Simulation summary

[PBE+D4] ordered Ga0.6Al0.4Sb in No. 160 (remark: doubtful: it includes the strain energy of another functional's geometry): ΔE_f = -0.1 eV/atom
[DFT (PBE)] CsCl-type CsBr in Pm-3m: ΔE_f = -1.8 eV/atom [lab value: formation enthalpy = -405.8 kJ/mol (298 K)]
[SevenNet-0+D3(BJ) (machine-learned potential)] BaAl2HfO6 in R32: ΔE_f = -3.0 eV/atom
[PBE+D3(BJ)] PtS2 in P-3m1: ΔE_f = -0.5 eV/atom [lab value: formation enthalpy = -108.8 kJ/mol]